Calculations on LaMg3(CN2)2F5 (space group Cm) with HSE06 yield a volume of 12.2 Å³/atom.
With r²SCAN, we obtain for Hf₅CuSn₃ intermetallic (space group P6₃/mcm) a volume of 20.3 Å³/atom.